Simulation summary

[r2SCAN+rVV10] OH-terminated amorphous SiO₂ (4.1 OH nm⁻²), reaction O-H* + MoO2Cl2 → O-MoO2Cl* + HCl at a full inhibitor layer of 2,2,6,6-tetramethyl-3,5-heptanedione (enol) (bound by Hthd + OH* → C11H19O2* + H2O; 1.4 per nm²), 1.45 nm² cell (remark: one patch of a glass that a learned potential made; the reference layer relaxed to a lower form; the slab has a lower form): transition-state Bader charge of the reacting O atom = -1.38 e, transition-state Bader charge of the reacting H atom = 0.53 e, transition-state Bader charge of the reacting Mo atom = 2.56 e, transition-state Bader charge of the reacting Cl atom = -0.60 e
[r2SCAN+rVV10] hydroxylated m-HfO₂(1̄11) with 2.3 terminal and 2.3 bridging OH plus 2.3 H₂O per nm², etch step *Hf + *OH + HF(g) + NH3(g) → *Hf-F + H2O(g) + NH3(g) (HF turning OH into H2O, with NH3 as the proton's relay), 1.31 nm² cell (remark: the saddle covers only a later part of the step): transition-state Bader charge of the reacting O atom = -1.28 e, transition-state Bader charge of the reacting F atom = -0.78 e, transition-state Bader charge of the reacting N atom = -1.15 e
[r2SCAN+rVV10] hydroxylated α-Al₂O₃ substrate, (0001) face, bridging OH site density 15.3 nm⁻², reaction O-H* + O-SiH3* → (O)2SiH2* + H2 (later ligand exchange; following O-H* + SiH3(NiPr2) → O-SiH3* + HNiPr2; the grafted Si is bonded to one O of the surface), 1.37 nm² cell: transition-state Bader charge of the reacting O atom = -1.57 e, transition-state Bader charge of the reacting Si atom = 3.05 e